DFT results

Formula	System	Functional	Remark	Result
CH3C(CH3)O* + O* -> CH3C(CH2)O* + OH* on Ru (0001)	-	rev-vdW-DF2	the barrier may be too low, as DFT didn't follow the whole path	length of the breaking C-H bond in the transition state 1.47 Å; H···O distance in the TS geometry (bond making) 1.18 Å; absolute value of the transition-state imaginary frequency, frozen slab 1003 cm⁻¹; net Bader charge of the adsorbate at the transition state -0.98 e; ZPE(TS) − ZPE(reactant state) -0.10 eV
Langmuir–Hinshelwood step from Rh(acac)3* and O* to Rh(CH3C(O)CHC(CH2)O)(acac)2* and OH* on Rh(211)	acac: acetylacetonate	rev-vdW-DF2	-	length of the breaking C-H bond in the transition state 1.48 Å; H···O distance in the TS geometry (bond making) 1.45 Å; absolute value of the transition-state imaginary frequency, frozen slab 1419 cm⁻¹; net Bader charge of the adsorbate at the transition state -1.35 e; ZPE(TS) − ZPE(reactant state) -0.26 eV
the reaction cyclo[CH(O)CHCHCHCH]* + O* → cyclo[CCHCH(O)CHCH]* + OH* on Mo(321)	-	rev-vdW-DF2	-	length of the breaking C-H bond in the transition state 1.54 Å; H···O distance in the TS geometry (bond making) 1.15 Å; absolute value of the transition-state imaginary frequency, frozen slab 973 cm⁻¹; net Bader charge of the adsorbate at the transition state -2.38 e; ZPE(TS) − ZPE(reactant state) -0.12 eV
NiSi(010) surface step CH3CH2CH2CH(ad) → CH3CH2CH2C(ad) + H(ad) (Ni/Si-terminated, cell edges b < a < c)	-	rev-vdW-DF2	-	length of the breaking C-H bond in the transition state 1.73 Å; absolute value of the transition-state imaginary frequency, frozen slab 919 cm⁻¹; net Bader charge of the adsorbate at the transition state -1.40 e; ZPE(TS) − ZPE(reactant state) -0.13 eV
cyclo[CH2CH2CH2CH2CH2CH2CHCH]* + * → cyclo[CH2CH2CH2CHCH2CH2CHCH]* + H* over Ir(211)	-	rev-vdW-DF2	-	length of the breaking C-H bond in the transition state 1.49 Å; absolute value of the transition-state imaginary frequency, frozen slab 558 cm⁻¹; net Bader charge of the adsorbate at the transition state -0.02 e; ZPE(TS) − ZPE(reactant state) -0.18 eV
CH3NH* → CH2NH* + H* on Cu(111)	-	rev-vdW-DF2	-	length of the breaking C-H bond in the transition state 1.58 Å; absolute value of the transition-state imaginary frequency, frozen slab 944 cm⁻¹; net Bader charge of the adsorbate at the transition state -0.37 e; ZPE(TS) − ZPE(reactant state) -0.18 eV
decomposition of adsorbed CH4 to adsorbed CH3 and adsorbed H on silicon-terminated TiSi(210) (indexed with b < c < a)	-	rev-vdW-DF2	-	length of the breaking C-H bond in the transition state 1.69 Å; absolute value of the transition-state imaginary frequency, frozen slab 951 cm⁻¹; net Bader charge of the adsorbate at the transition state -0.57 e; ZPE(TS) − ZPE(reactant state) -0.17 eV